At the PBE0-D3(BJ) on r²SCAN+rVV10 geometries level, the reaction La-O + CH3OH → La-OCH3 + H-O of one molecule with one La-O bond in a-LaAlO3 (at one 2.37 Å La–O bond chosen for a low-energy product, with the attacked La bonded to 6 O and the leaving O bonded to 4 La at 96°, 115° and 138° to the bond) (remark: a learned potential made the glass) shows a calculated band gap at Γ of the host cell before the molecule is added of 6.04 eV.

At the PBE0-D3(BJ) on r²SCAN+rVV10 geometries level, the reaction Ga-O + NH3 → Ga-NH2 + H-O of one molecule with one Ga-O bond in amorphous InGaZnO4 (at one 1.91 Å bond picked for a low transition state, with the attacked Ga bonded to 5 O, and the leaving O to 2 Ga and 1 In at angles of 104° and 105° to the bond) (remark: a learned potential made the glass) shows a calculated band gap at Γ of the host cell before the molecule is added of 3.34 eV, a calculated Γ–Γ gap of the periodic cell at the reactant-complex geometry of 3.42 eV, a calculated electronic gap of the cell at k = 0 in the transition state (TS) of 3.19 eV and a calculated zone-centre energy gap of the cell at the product geometry of 3.26 eV.

At the PBE0-D3(BJ) on r²SCAN+rVV10 geometries level, the reaction P-O + H2S → P-SH + H-O of one molecule with one P-O bond in phosphosilicate glass with one P to eight Si (modelled as Si32P4O74) (at one 1.58 Å bond picked for a low transition state, with the attacked P bonded to 4 O, and the leaving O to 1 P and 1 Si at an angle of 143° to the bond) (remark: the glass is a bond-switching model) shows a calculated band gap at Γ of the host cell before the molecule is added of 7.79 eV, a calculated Γ–Γ gap of the periodic cell at the reactant-complex geometry of 6.43 eV and a calculated zone-centre energy gap of the cell at the product geometry of 6.81 eV.

At the PBE0-D3(BJ) on r²SCAN+rVV10 geometries level, the reaction Si-C + HCl → Si-Cl + H-C of one molecule with one Si-C bond in a-SiC:H with 42 at.% H (modeled as Si40C44H60) (one representative site: d(Si–C) = 1.95 Å, attacked Si neighbors 1 H + 3 C, leaving C neighbors 4 Si, ∠Si–C–Si = 108°, 109°, 110° from this bond) (remark: the glass is a bond-switching model) shows a calculated band gap at Γ of the host cell before the molecule is added of 4.47 eV, a calculated Γ–Γ gap of the periodic cell at the reactant-complex geometry of 4.45 eV and a calculated zone-centre energy gap of the cell at the product geometry of 4.47 eV.

At the PBE0-D3(BJ) on r²SCAN+rVV10 geometries level, the reaction Si-O + CH3OH → Si-OCH3 + H-O of one molecule with one Si-O bond in amorphous Si36O75H6 cell representing SiO2 with one OH per six silicon atoms (for one representative 1.62 Å Si–O bond, attacked Si coordinated by 4 O, leaving O by 2 Si, Si–O–Si angle 128°) (remark: the glass is a bond-switching model; the highest of 2 saddles; a higher saddle may lie on the way) shows a calculated electronic gap of the cell at k = 0 in the transition state (TS) of 7.16 eV.

At the PBE0-D3(BJ) on r²SCAN+rVV10 geometries level, the reaction Y-O + HCl → Y-Cl + H-O of one molecule with one Y-O bond in a-Y2O3 (reaction at one typical 2.16 Å bond, where the attacked Y has 5 O ligands and the departing O binds 4 Y at 103°, 116° and 137° to that bond) (remark: a learned potential made the glass; the molecule falls apart with no barrier; the attacked bond doesn't fully break) shows a calculated zone-centre energy gap of the cell at the product geometry of 6.05 eV.